Calculated properties

* *SiHCl3 → *SiCl3 + *H over Rh(100): harmonic transition-state theory on optB88-vdW//rev-vdW-DF2 (remark: the same calculation in rev-vdW-DF2 missed its lab check on barriers; it probably has a faster way to split; the saddle is mainly another motion than the bond's breaking) log10(k_1/s⁻¹), forward step, T = 200 °C 10.8, log10(k_1/s⁻¹), forward step, T = 300 °C 11.0, log10(k_1/s⁻¹), forward step, T = 400 °C 11.2, log10 of the reverse rate coefficient in s⁻¹ per surface site at 300 °C, for unit coverages of the reacting species -4.4, log10 of the reactive sticking coefficient at 300 °C -0.1